Simulation summary

Crystal	Symmetry	Case	Method	Remark	Result
strontium copper manganese phosphide Sr2CuMn3P4	P-4m2	-	SOGGA11	doubtful: it includes the strain energy of another functional's geometry	formation energy -0.7 eV atom⁻¹
Mg2CdS2Te	Cmc21	+4.5% isotropic strain within the (001) plane	HSE06	-	theoretical band-gap energy 2.6 eV